aqueous [Hg(NH3)5]²⁺, trigonal bipyramidal, singlet
functional: ωB97M-V/SMD//B3LYP-D4 with no outer waters
intrinsic atomic orbital partial charge on mercury: 1.41 e
average IAO charge per NH3 ligand: 0.12 e
IAO partial charge of the most positively charged hydrogen atom: 0.338 e